DFT results

With r2SCAN+rVV10, we obtain for zinc blende GaN (fully relaxed cell) a volume per cation site of 22.62 Å3. With r2SCAN+rVV10, we obtain for Sc-doped wurtzite AlN with Sc on 50% of cation sites ((0001) film, biaxial strain ε = +1%, one Al24Sc24N48 quasirandom cell, lowest-lying unconstrained +P to −P path found, 48 f.u.) a transition-state cell volume normalized per cation site of 23.37 Å3, an axial ratio c/a at the transition state of 1.351 and a computed band-gap energy (at the transition state) of 1.76 eV. Calculations on the polar Pca2₁ phase of Hf0.5Zr0.5O2 with 6.25 cat.% Ti ((111) film, biaxial strain ε = -1%, one Hf15Zr15Ti2O64 quasirandom cell, lowest-lying unconstrained +P to −P path found, 32 f.u.) with r2SCAN+rVV10 yield a transition-state cell volume normalized per cation site of 33.09 Å3 and a computed band-gap energy (at the transition state) of 3.46 eV. With r2SCAN+rVV10, we obtain for Mg-doped wurtzite ZnO with Mg on 50% of cation sites ((0001) thin film, in-plane biaxial strain +2%, one Zn24Mg24O48 quasirandom supercell, homogeneous ferroelectric switching along the path through the planar h-BN-like configuration) a transition-state cell volume normalized per cation site of 21.26 Å3, an axial ratio c/a at the transition state of 1.351 and a computed band-gap energy (at the transition state) of 2.59 eV. Calculations on Ga,Ta co-doped antipolar orthorhombic Pbca ZrO2 with 6.25% Ga and 6.25% Ta on the cation sites (stress-free, Zr28Ga2Ta2O64 SQS supercell, one configuration) with r2SCAN+rVV10 yield a volume per cation site of 33.12 Å3. With r2SCAN+rVV10, we obtain for wurtzite GaN with Ca on 16.7% of the cation sites and Si on 16.7% of the cation sites (stress-free, one quasi-random Ga32Ca8Si8N48 cell) a volume per cation site of 23.56 Å3, a ratio of lattice constants c/a of 1.610 and an internal parameter u averaged over the cell of 0.3804. With r2SCAN+rVV10, we obtain for Y/Ta co-substituted Pca2₁ ZrO2 (Y on 6.25% of cation sites, Ta on 6.25% of cation sites) ((001) film, biaxial strain ε = +2%, one Zr28Y2Ta2O64 quasirandom cell, lowest-lying unconstrained +P to −P path found, 32 f.u.) a transition-state cell volume normalized per cation site of 35.27 Å3 and a computed band-gap energy (at the transition state) of 4.31 eV. With r2SCAN+rVV10, we obtain for the polar Pca2₁ phase of ZrO2 with 6.25 cat.% Ti (stress-free, Zr30Ti2O64 SQS supercell, one configuration) a volume per cation site of 33.62 Å3 and an avg. polar displacement of anions vs. ideal fluorite lattice sites of 0.279 angstrom. Calculations on Fe-substituted polar orthorhombic Hf0.5Zr0.5O2 with Fe on 6.25% of cation sites and 1.56% of the O sites vacant to compensate it (stress-free, Hf15Zr15Fe2O63 SQS supercell, one configuration) with r2SCAN+rVV10 yield a volume per cation site of 33.40 Å3, an avg. polar displacement of anions vs. ideal fluorite lattice sites of 0.264 angstrom and a total magnetization of the cell, spin only, initialized ferromagnetically of 10 Bohr magnetons. With r2SCAN+rVV10, we obtain for calcium-doped tetragonal Hf0.25Zr0.75O2 (space group P42/nmc) with Ca on 3.12% of its cation sites and compensating vacancies on 1.56% of its O sites (stress-free, Zr24Hf7CaO63 SQS supercell, one configuration) a volume per cation site of 33.50 Å3. With r2SCAN+rVV10, we obtain for t-phase (P42/nmc) ZrO2 with Ce dopants on 12.5% of cation sites filling adjacent cation planes in turn, planes normal to c in the polar phase (no external stress, supercell composition Zr28Ce4O64) a volume per cation site of 34.42 Å3. With r2SCAN+rVV10, we obtain for Mg-substituted polar orthorhombic ZrO2 with Mg on 3.12% of cation sites and 1.56% of the O sites vacant to compensate it (zero external stress, one special quasi-random Zr31MgO63 cell, domain-wall-free switching with interchange of the spacer and polar layers) a transition-state cell volume normalized per cation site of 33.97 Å3 and a computed band-gap energy (at the transition state) of 4.24 eV. With r2SCAN+rVV10, we obtain for Ga0.75Sc0.25N (wurtzite), O content 6.25% of anion sites, compensating cation vacancies 2.08% of cation sites (cell relaxed to zero stress, single Ga35Sc12N45O3 SQS, lowest-energy polarization inversion path found with no imposed uniformity, 48 f.u.) a transition-state cell volume normalized per cation site of 24.49 Å3, an axial ratio c/a at the transition state of 1.596 and a computed band-gap energy (at the transition state) of 2.17 eV. Calculations on Ba-substituted polar orthorhombic HfO2 with Ba on 3.12% of cation sites and 1.56% of the O sites vacant to compensate it ((111)-oriented film at +2% epitaxial strain, biaxial, one Hf31BaO63 special quasirandom structure, uniform switching through the Pbcm phase, oxygen ions passing through the cation planes) with r2SCAN+rVV10 yield a transition-state cell volume normalized per cation site of 33.63 Å3 and a computed band-gap energy (at the transition state) of 4.06 eV. With r2SCAN+rVV10, we obtain for antipolar Pbca Hf0.5Zr0.5O2 co-doped with 3.12% Al and 3.12% Ga on the cation sublattice and charge-compensated by 1.56% vacancies on the O sublattice (stress-free, Hf15Zr15AlGaO63 SQS supercell, one configuration) a volume per cation site of 33.00 Å3. With r2SCAN+rVV10, we obtain for Ca-substituted polar orthorhombic Hf0.5Zr0.5O2 with Ca on 3.12% of cation sites and 1.56% of the O sites vacant to compensate it ((111)-oriented film at 0% epitaxial strain, biaxial, one Zr16Hf15CaO63 special quasirandom structure, uniform switching through the Pbcm phase, oxygen ions passing through the cation planes) a transition-state cell volume normalized per cation site of 33.09 Å3 and a computed band-gap energy (at the transition state) of 3.84 eV. With r2SCAN+rVV10, we obtain for antipolar Pbca Hf0.5Zr0.5O2 co-doped with 12.5% Y and 6.25% Ce on the cation sublattice and charge-compensated by 3.12% vacancies on the O sublattice (stress-free, Hf13Zr13Y4Ce2O62 SQS supercell, one configuration) a volume per cation site of 34.55 Å3. Calculations on polar orthorhombic (Pca21) Hf0.5Zr0.5O2 with La on 6.25% of the cation sites and compensating vacancies on 1.56% of the O sites (clamped to the polar phase's (001) plane at -1% biaxial strain, in its own lowest orientation, one quasi-random Hf15Zr15La2O63 cell) with r2SCAN+rVV10 yield a volume per cation site of 33.71 Å3 and a mean in-plane stress (tensile positive) of -4.4 GPa. Calculations on Dy-doped wurtzite AlN with Dy on 8.33% of cation sites (unstressed, one Al44Dy4N48 SQS, uniform polarity inversion across the flat-layer hexagonal state) with r2SCAN+rVV10 (remark: 4f levels left out) yield a transition-state cell volume normalized per cation site of 20.63 Å3, an axial ratio c/a at the transition state of 1.269 and a computed band-gap energy (at the transition state) of 3.27 eV. With r2SCAN+rVV10, we obtain for polar orthorhombic (Pca21) ZrO2 with Lu on 6.25% of the cation sites and Nb on 6.25% of the cation sites (stress-free, one quasi-random Zr28Lu2Nb2O64 cell, uniform polarization reversal with the polar and spacer layers swapping roles) (remark: the band's highest image may be no saddle; another path to the same state is lower) a transition-state cell volume normalized per cation site of 36.75 Å3 and a computed band-gap energy (at the transition state) of 4.02 eV. With r2SCAN+rVV10, we obtain for Ga-doped wurtzite AlN with Ga on 16.7% of cation sites (unstressed, one Al40Ga8N48 SQS, uniform polarity inversion across the flat-layer hexagonal state) a transition-state cell volume normalized per cation site of 19.82 Å3, an axial ratio c/a at the transition state of 1.282 and a computed band-gap energy (at the transition state) of 3.53 eV. Calculations on AlN:B (16.7 cat%), layered hexagonal structure with the layers fixed flat (in-plane lattice fixed to that of wurtzite (0001) at +1% biaxial strain, one Al40B8N48 special quasirandom structure) with r2SCAN+rVV10 yield a volume per cation site of 18.85 Å3, a ratio of lattice constants c/a of 1.536 and a mean in-plane stress (tensile positive) of -10.8 GPa. Calculations on Al,V co-doped antipolar orthorhombic Pbca ZrO2 with 9.38% Al and 9.38% V on the cation sites (stress-free, Zr26Al3V3O64 SQS supercell, one configuration) with r2SCAN+rVV10 yield a volume per cation site of 32.88 Å3. With r2SCAN+rVV10, we obtain for polar orthorhombic (Pca21) ZrO2 with Sc on 3.12% of the cation sites and F on 1.56% of the anion sites (stress-free, one quasi-random Zr31ScO63F cell) a volume per cation site of 33.88 Å3 and an avg. polar displacement of anions vs. ideal fluorite lattice sites of 0.287 angstrom. With r2SCAN+rVV10, we obtain for the polar Pca2₁ phase of HfO2 with 6.25 cat.% Ce (on a (111) polar-phase template at -1% epitaxial strain, in its own energetically favored orientation, one Hf30Ce2O64 quasirandom configuration) a volume per cation site of 33.25 Å3 and a mean in-plane stress (tensile positive) of -3.8 GPa. With r2SCAN+rVV10, we obtain for the planar-constrained layered hexagonal phase of AlN with boron occupying entire c-axis columns at a cation fraction of 25% (no external stress, supercell composition Al36B12N48) a volume per cation site of 18.11 Å3 and a ratio of lattice constants c/a of 1.457. With r2SCAN+rVV10, we obtain for wurtzite-phase ZnO ((0001) film with ε_xx = ε_yy = +1% in the film plane, all dipoles reversed together via the layered hexagonal structure) a transition-state cell volume normalized per cation site of 21.83 Å3, an axial ratio c/a at the transition state of 1.458 and a computed band-gap energy (at the transition state) of 1.44 eV. With r2SCAN+rVV10, we obtain for Zn-substituted polar orthorhombic ZrO2 with Zn on 3.12% of cation sites and 1.56% of the O sites vacant to compensate it (stress-free, Zr31ZnO63 SQS supercell, one configuration) a volume per cation site of 33.91 Å3 and an avg. polar displacement of anions vs. ideal fluorite lattice sites of 0.271 angstrom. Calculations on ZnO (wurtzite), Li content 16.7% and In content 16.7% of cation sites (stress-free, Zn32Li8In8O48 SQS supercell, one configuration) with r2SCAN+rVV10 yield a volume per cation site of 23.95 Å3, a ratio of lattice constants c/a of 1.560 and an internal parameter u averaged over the cell of 0.3900. With r2SCAN+rVV10, we obtain for tetragonal (P42/nmc) HfO2 with Y on 6.25% of the cation sites and compensating vacancies on 1.56% of the O sites (clamped to the polar phase's (001) plane at -3% biaxial strain, in its own lowest orientation, one quasi-random Hf30Y2O63 cell) a volume per cation site of 32.33 Å3 and a mean in-plane stress (tensile positive) of -9.9 GPa. Calculations on Pca21-phase HfO2 with Mo on 12.5% and vacancies on 6.25% of the cation sites, the vacancies compensating the dopant charge (stress-free, Hf26Mo4O64 SQS supercell, one configuration) with r2SCAN+rVV10 yield a volume per cation site of 33.18 Å3 and an avg. polar displacement of anions vs. ideal fluorite lattice sites of 0.239 angstrom. Calculations on Al-substituted polar orthorhombic ZrO2 with Al on 6.25% of cation sites and 1.56% of the O sites vacant to compensate it ((111)-oriented film at +1% epitaxial strain, biaxial, one Zr30Al2O63 special quasirandom structure, uniform switching through the Pbcm phase, oxygen ions passing through the cation planes) with r2SCAN+rVV10 yield a transition-state cell volume normalized per cation site of 33.38 Å3 and a computed band-gap energy (at the transition state) of 3.77 eV.